ordered Sn₀.₂₅Si₀.₇₅O₂ [P3, No. 143]; SevenNet-0 (machine-learned potential) (remark: doubtful: the cell and its end members may not have kept one structure); energy of mixing from SiO2 and SnO2 in the P6322 structure 4.704 meV/atom
ordered Sn₀.₅Si₀.₅O₂ [P6₃, No. 173]; DFT-r2SCAN (remark: doubtful: the cell and its end members may not have kept one structure); energy of mixing from SiO2 and SnO2 in the P6322 structure 8.974 meV/atom
ordered Sn₀.₇₅Si₀.₂₅O₂ [P3, No. 143]; DFT-PBEsol (remark: doubtful: the cell and its end members may not have kept one structure); energy of mixing from SiO2 and SnO2 in the P6322 structure 8.702 meV/atom